Task: estimate the DFT (r2SCAN) result for tetragonal HfZr6Al [P4/mmm].
Answer: ΔE_f -0.10 eV per atom

Q: What does r2SCAN+rVV10 give for tetragonal Rb3Ca2I2Cl5 [I4/mmm]?
A: The ΔE_f is -2.38 eV per atom.